{"formula": "MnCoPtNi", "case": "(110) film, about 8 Å thick (on the ordered crystal's own axes), with Cu for the outermost Mn", "xc": "AM05", "DOS near EF (about ±0.2 eV) [states/eV per atom]": 1.151, "spin polarization P close to the Fermi level [%]": -51.48, "highest spin moment of any atom [Bohr magnetons]": 3.131}
{"formula": "HfOs2", "sg": "P63/mmc", "case": "(10-10) surface, 4.5 Å film", "xc": "GGA-PBE", "DOS near EF (about ±0.2 eV) [states/eV per atom]": 1.117}
{"formula": "zinc-blende InBi(110) surface", "case": "14.5 Å film", "xc": "GGA-PBEsol", "remark": "doubtful", "DOS near EF (about ±0.2 eV) [states/eV per atom]": 0.058}
{"formula": "orthorhombic MnFePBr", "sg": "Pmm2", "xc": "DFT-LDA", "DOS near EF (about ±0.2 eV) [states/eV per atom]": 0.716, "mean Fermi velocity ⟨vF⟩ [10⁵ m/s]": 2.646, "spin polarization P close to the Fermi level [%]": 32.28, "highest spin moment of any atom [Bohr magnetons]": 2.529}
{"formula": "PtNiAl2", "sg": "Pmn21", "case": "(100) surface, 8.3 Å film", "xc": "GGA-PBE", "DOS near EF (about ±0.2 eV) [states/eV per atom]": 0.449}
{"formula": "monoclinic Ni3Cd2Sn2(110) surface", "sg": "C2/m", "case": "7.7 Å film", "xc": "DFT-LDA", "DOS near EF (about ±0.2 eV) [states/eV per atom]": 0.631}
{"formula": "tetragonal LuOs2Si2", "sg": "I4/mmm", "xc": "r²SCAN+rVV10", "DOS near EF (about ±0.2 eV) [states/eV per atom]": 0.562}
{"formula": "orthorhombic PtCuO2(110) surface", "sg": "Pmna", "case": "6.6 Å film", "xc": "GGA-PBEsol", "DOS near EF (about ±0.2 eV) [states/eV per atom]": 0.733}
{"formula": "rutile-type IrO2", "xc": "GGA-PBEsol", "DOS near EF (about ±0.2 eV) [states/eV per atom]": 0.484}
{"formula": "hexagonal ZrTiGe2", "sg": "P-6m2", "xc": "DFT-LDA", "DOS near EF (about ±0.2 eV) [states/eV per atom]": 0.229, "mean Fermi velocity ⟨vF⟩ [10⁵ m/s]": 3.703}
{"formula": "PdTa2S4Se2", "sg": "Cm", "case": "sheet, 2 layers", "xc": "GGA-PBEsol", "DOS near EF (about ±0.2 eV) [states/eV per atom]": 0.148}
{"formula": "MnP-type NiSi(001) surface", "case": "5.6 Å film", "xc": "r²SCAN", "DOS near EF (about ±0.2 eV) [states/eV per atom]": 0.561}